DFT results

When an As-on-Se substitution (As_Se) in a sheet of BeSe (5.56% As doping) is calculated with TASK (remark: doubtful), the work function Φ is 5.8 eV. We ran GGA-PBEsol on the (001) surface plane of Pt8PdAl2 in No. 12 (11.9 Å thick film) and found that its work function Φ is 5.0 eV. We ran HSE06+D3 on a sheet of BiIn2SbTe6 in No. 6 (1L nanosheet) and found that its calculated smallest valence-to-conduction band gap at the same k-point is 1.340 eV. When the (010) surface plane of Hg3S2Se in No. 9 (6.3 Å thick film) is calculated with GGA-PBEsol, the electron affinity χ is 4.6 eV. We ran MEAM (force field) on Mn5FeCo4 in No. 123 and found that its elastic stiffness constant C44 is 93.04 GPa, its Hill-averaged Poisson ratio is 0.398, its polycrystalline P-wave velocity is 5.223 km/s, its transverse elastic wave velocity in the polycrystal is 2.154 km/s and its Debye temperature Θ_D from the average sound velocity is 321.5 K. We ran rVV10 on the neutral Se self-interstitial (Se_i) in SnSSe in No. 186 (24-atom simulation cell, with respect to the elemental phases) (remark: doubtful) and found that its ΔE_f is 1.2 eV. When the (110) surface plane of WCrFeAl in No. 216 (6.2 Å thick film) is calculated with HSE, the net magnetization is 1.2 μB/atom. We ran BEEF-vdW on the (100) surface of Co2PtNi4 in Imm2 (5.1 Å film) and found that its work function Φ is 4.8 eV. We ran MS0 on a neutral Zn interstitial in MgZnO2 in Pmc21 (32-atom cell) and found that its calculated largest energy gap near the Fermi level is 1.256 eV and its calculated E_LUMO − E_HOMO is 0.640 eV. Measurements on Mg0.5Zn0.5O (alloy) find a band gap of 4.5 eV (film). We ran GGA-PBEsol on the (100) surface plane of CaRuB in No. 129 (9.9 Å thick film) and found that its density of states within about 0.2 eV of the Fermi energy is 0.570 states/eV per atom. When Pd substituting for Zn in ZnWO4 in P2/c (1 in 4) is calculated with HSE, the calculated largest energy gap near the Fermi level is 2.348 eV, the calculated E_LUMO − E_HOMO is 2.348 eV, the total spin moment per cell is 2 μ_B and the highest spin magnetic moment among all atomic sites is 1.428 μ_B. We ran HSE on the (010) surface plane of Ga3Al3Sb2PAs3 in No. 8 (6.1 Å thick film) and found that its surface energy is 0.7 J/m².